Calculated properties

| formula | symmetry | system | theory | result |
|---|---|---|---|---|
| SrCaCoMoO6 | #82 | - | SevenNet-0 (machine-learned potential) | volume 12.4 Å³/atom |
| ordered In0.75Al0.25P0.5Sb0.5 | #42 | neutral native Al interstitial (Al(i)), 32-site supercell | optB88-vdW | theoretical gap between filled and empty levels 0.000 eV |
| Cd4Zn2SeS3Te2 | Cm | - | MACE-MPA-0 (machine-learned potential) | energy of formation -0.53 eV/atom |
| Li3LuBr6 | #5 | neutral Br vacancy defect (VBr) (site 2 of 3), 30-site supercell | r2SCAN+D4 | net spin moment of the cell 1 μB; largest spin moment on one atom 0.168 μB |